Computed values

[PBEsol ΔSCF on r²SCAN+rVV10 geometries] clean RuAl(110), surface Ru atom (bonded to 6 Al and 4 Ru, and to Mo of the adsorbate; 0.2 Å below the adsorbate-free surface's top heavy atom) beside reacted MoF6 (split into F5Mo (on Al and Ru) and F (on Al and Ru)), coverage 1.00 per nm² (remark: its lab check passed, but had no case like this; other products may be lower): binding energy offset of the ruthenium 3d5/2 photoemission peak from the substrate's own peak = 0.77 eV